Q: What does PBEsol+SOC give for a neutral vacant titanium site (Vac_{Ti}) in TiSi4C5 (space group I-4) (40-atom simulation cell)?
A: The net spin magnetic moment per cell is 2 Bohr magnetons, the largest local spin magnetic moment μ_spin is 0.206 Bohr magnetons and the highest atom-resolved orbital moment mL in absolute value is 0.000 Bohr magnetons.

Q: What does N12 give for the (110) surface of InGaNAs (space group Pmc21) (9.9 Å film)?
A: The conduction band minimum below the vacuum level is 4.19 eV.